First-principles data

| Crystal | Space group | Method | Remark | Formation enthalpy [eV/atom] |
|---|---|---|---|---|
| C18H10Br2O2S2 | P2_1/c | DFT-LDA | doubtful: it includes the strain energy of another functional's geometry | -0.13 |
| Ba5La2SrZn8 | I4/mmm | WC | doubtful: it includes the strain energy of another functional's geometry | -0.10 |
| FGeKO3Sr | P-6m2 | DFT (r2SCAN) | - | -2.37 |
| ZrHf4Co | P4/mmm | SevenNet-l3i5 (machine-learned potential) | - | -0.13 |
| C5Ge3Sn4 | P3m1 | DFT (r2SCAN) | - | 0.86 |
| HfLuN4Ti2 | P2/m | DFT (PBEsol) | - | -1.92 |
| FeCu2Al4 | R-3m | DFT (PBEsol) | - | -0.29 |
| F2Li2Pb2STe | P4mm | DFT-LDA | - | -1.49 |
| FeMn5Pt6 | C2/m | DFT (PBEsol) | doubtful | -0.16 |
| Fe17Y2 | R-3m | BEEF-vdW | doubtful: it includes the strain energy of another functional's geometry | 0.04 |
| NTi4 | Cmce | DFT (PBEsol) | - | -0.88 |
| NPtSSc | P4/mmm | DFT (PBEsol) | - | -0.70 |
| Hf3Mn2Pd | P4/mmm | SCAN+rVV10 | doubtful: it includes the strain energy of another functional's geometry | -0.38 |
| Al2HfN2V | Amm2 | hybrid DFT (HSE06) | - | -0.48 |
| Cs2PbCl5Br | I4mm | DFT (PBEsol) | - | -1.41 |
| Co4GaU | F-43m | DFT (r2SCAN) | - | -0.03 |